Formula; Symmetry; System; Theory; Remark; Result
CdSnGeO5; C2/c; -; HSE06; without LO-TO splitting; highest-frequency Γ mode without LO–TO splitting 853 cm⁻¹
Sn2GaO; R3m; -; PBEsol; without LO-TO splitting; highest-frequency Γ mode without LO–TO splitting 361 cm⁻¹
InGaAl2N4; I-42m; +2.4% biaxial strain parallel to (001); PET-OMat-S (machine-learned potential); -; volume 12.4 A^3/atom
HfZrSi2As2; P4mm; -; SevenNet-l3i5 (machine-learned potential); -; "stiffness matrix element C44 70.51 GPa; νH 0.269; speed of sound (longitudinal, polycrystalline) 5.448 km/s; polycrystalline shear wave velocity 3.061 km/s; θD^el 388.0 K"